Calculated properties

Within LDA, AgAl4Au3Sr2 (space group C222) is found to have a density of states within about 0.4 eV of the Fermi level of 0.481 states/eV per atom.
Within r²SCAN, the (110) surface of La2Pd2O5 (space group P42/m) (9.4 Å film) is found to have an ionization energy of 3.40 eV.
Ca2Cd2P3 (space group C2/m) was studied in r²SCAN, where its electron effective mass equals 0.27 electron masses.
Within GGA-PBEsol, C6Nb2Ta3V (space group P3m1) is found to have a density of states within about 0.4 eV of the Fermi level of 0.365 states/eV per atom.
Within r²SCAN, a neutral C vacancy (site 2 of 2) in Y3MoC3 (space group Cmcm) (28-atom cell) is found to have a density of states within about 0.4 eV of the Fermi level of 0.527 states/eV per atom.
A neutral Pt vacancy (site 3 of 3) in La4Pt3Zn (space group Pmm2) (32 atoms per supercell) was studied in r²SCAN, where its mean outward shift of the defect site's first shell of neighbours equals 0.072 Å and its largest shift of a host atom equals 0.125 Å.
Experiment gives Ti2O3 (β, R-3c) a formation enthalpy of -1520.9 kJ/mol (298 K). dititanium trioxide (Ti2O3) (space group Pbcn) was studied in SevenNet-0 (machine-learned potential), where its formation energy equals -2.87 eV per atom.
A neutral Pt vacancy (next to 4 Pt and 8 Ti) in Pt3Ti5 (space group Cmmm) (32 atoms per supercell) was studied in r²SCAN, where its density of states within about 0.4 eV of the Fermi level equals 1.251 states/eV per atom.
Within r²SCAN, Ag incorporated on the Zn sublattice in Sn3ZnZr5 (space group P6_3/mcm) (1 out of 4) is found to have a lattice constant a of 8.689 Å, a lattice constant c of 5.901 Å, a mean distance from the doped site to its 8 nearest neighbours of 2.859 Å and a change in volume per atom of 0.509 %.
Within r²SCAN, the C2Ga2MoTa3 (11-20) surface (space group P3m1) (6.2 Å thick film) is found to have a density of states within about 0.2 eV of the Fermi level of 0.528 states/eV per atom.
Within r2SCAN+D3(BJ), Y incorporated on the Sc sublattice in S2Sc2Se (space group Immm) (1 out of 18) is found to have a substitution energy of -0.36 eV.
O substituting for F (site 1 of 6) in PdAgF6 (space group P-1) (1 in 36) was studied in SevenNet-0 (machine-learned potential) (remark: doubtful), where its substitution energy equals 2.15 eV.
GaInSn2 (space group P4/mmm) was studied in r²SCAN (remark: doubtful: the k-mesh, or the interpolation on it, may be too coarse), where its density of states within about 0.4 eV of the Fermi level equals 0.373 states/eV per atom.
Rh substituting for Ge in kesterite Cu2ZnGeS4 (space group I-4) (1 in 4) was studied in MACE-MPA-0 (machine-learned potential), where its substitution energy equals 1.16 eV.
Within WC, Cd substituting for Sn (6-fold site) in Nb10Sn7 (space group P-31m) (1 in 14) is found to have a density of states within about 0.4 eV of the Fermi level of 0.615 states/eV per atom.
A neutral H interstitial in Zr4N3 (space group C2/m) (42-atom cell, Zr-rich) was studied in PET-OMAD-S (machine-learned potential), where its formation energy equals -0.60 eV.
Within GGA-PBEsol, Mg5STe4 (space group I-4m2) is found to have an electron effective mass of 0.20 electron masses.
A neutral Al vacancy (14-fold site) in Al8CaFe4 (space group C2/m) (26 atoms per supercell) was studied in r²SCAN, where its density of states within about 0.4 eV of the Fermi level equals 0.489 states/eV per atom, its spin polarisation near the Fermi level equals -35.76 %, its net spin moment of the cell equals 14.91 μB and its largest spin moment on one atom equals 2.086 μB.
Within r²SCAN, a neutral Zr vacancy (site 1 of 3) in Si7Zr10 (space group P-31m) (34-atom cell, Si-rich growth conditions) is found to have a formation energy of 1.79 eV.
The neutral B interstitial in C3Ta2Zr (space group Immm) (30-atom simulation cell, with respect to the elemental phases) was studied in MACE-MPA-0 (machine-learned potential), where its formation energy equals 3.15 eV.
Within HSE, Ba4Zn2BiSb3 (space group Cm) is found to have a mean distance from Bi to its 2 nearest neighbours of 3.073 Å and a mean distance from Sb to its 2 nearest neighbours of 2.859 Å.
Within GGA-PBEsol, Cu substituting for Pd (10-fold site) in Pd5S2 (space group P-1) (1 in 20) (remark: doubtful: the average over energy may be far from the value at the Fermi level itself, and can even change the other way) is found to have a density of states within about 0.4 eV of the Fermi level of 0.583 states/eV per atom.
The (110) surface of TaRh2Ga (space group P4/mmm) (4.1 Å film) was studied in HSE, where its calculated band gap equals 0.00 eV.
the La2Mg (100) surface (space group Cmcm) (5.7 Å thick film) was studied in r2SCAN+D4, where its work function equals 2.90 eV.